formula, symmetry, system, method, remark, work-function shift Δφ with respect to the clean surface [eV]
Cu, No. 225, "Ag impurity on the (111) surface, vicinal (332) face without reconstruction, 11.7 Å terraces separated by close-packed B ledges (triangular microfacets), one Ag solute per 7.6 Å of ledge, replacing an outermost-layer Cu atom at the centre of the terrace", DFT (PBEsol), converged only to about 0.04 eV, 0.03